Computed values

1. MnNb(010) surface [Cmmm, #65], 6.7 Å thin film: PET-OMat-S (machine-learned potential) surface formation energy 1.79 J/m²
2. Hf2ZrMoPb2 [C2/m], neutral Zr-on-Pb antisite, 36-atom cell, from the pure elements: GGA-PBEsol defect formation enthalpy ΔH_f 1.51 eV